## indium zinc oxide (amorphous, 1 In per 1 Zn), In atom (bonded to 6 O; to 5 O without the defect; 2.89 Å from the defect) at interstitial H (charge +1; as a hydroxyl; nearest metals In at 2.6 Å, In at 2.7 Å, In at 2.7 Å, In at 2.8 Å and In at 2.9 Å)
r2SCAN results
remark: not checked against measurements; a learned potential made the glass; without the cell's charged background, about 0.2 eV higher per unit of positive charge; with the core hole its sign may differ
initial-state In 1s core-level shift (CLS) from the mean In binding energy in the defect-free film: 0.09 eV
defect-induced initial-state shift in the In 1s binding energy of the same atom: 0.23 eV

## indium gallium oxide (amorphous, 2 In per 1 Ga), In atom (bonded to 4 O; to 5 O without the defect; 2.75 Å from the defect) at two interstitial H from a split H2 (charge 0; as one H on metal and a hydroxyl; the metals nearest to either H are In at 1.8 Å, Ga at 2.6 Å, In at 2.7 Å, In at 2.7 Å and In at 2.8 Å)
r2SCAN results
remark: not checked against measurements; a learned potential made the glass; with the core hole its sign may differ
initial-state In 1s core-level shift (CLS) from the mean In binding energy in the defect-free film: 0.68 eV
defect-induced initial-state shift in the In 1s binding energy of the same atom: 0.64 eV